First-principles data

Within r2SCAN meta-GGA, H_O in low-density a-InGaZnO4 (5.24 g/cm³) (charge +1, with H bonded to Ga at 1.70 Å, Ga at 1.78 Å, and 2.74 Å from the nearest O) (remark: a learned potential made the glass; this method's wavenumbers just missed their lab check) is found to have a wavenumber of the stiffest harmonic H mode of 1559 cm^-1 and a Bader charge of H of -0.47 e. interstitial H in amorphous In-Ga-Sn-Zn oxide (In:Ga:Sn:Zn = 2:1:1:2) (charge -1, with H bonded to Ga at 1.55 Å, and 2.58 Å from the nearest O) was studied in r2SCAN meta-GGA (remark: a learned potential made the glass; this method's wavenumbers just missed their lab check), where its wavenumber of the stiffest harmonic H mode equals 1950 cm^-1 and its Bader charge of H equals -0.38 e. the H_O defect, a single H in place of O, in a-Ga2O3 (charge +1, with H bonded to Ga at 1.56 Å, Ga at 1.92 Å, and 2.17 Å from the nearest O) was studied in r2SCAN meta-GGA (remark: a learned potential made the glass; this method's wavenumbers just missed their lab check), where its wavenumber of the stiffest harmonic H mode equals 1987 cm^-1 and its Bader charge of H equals -0.46 e. Within r2SCAN meta-GGA, an O vacancy holding one H in amorphous In-Ga-Sn oxide (In:Ga:Sn = 4:1:1) (charge +1, with H bonded to In at 1.83 Å, In at 1.95 Å, and 2.42 Å from the nearest O) (remark: a learned potential made the glass; this method's wavenumbers just missed their lab check) is found to have a wavenumber of the stiffest harmonic H mode of 1612 cm^-1 and a Bader charge of H of -0.44 e.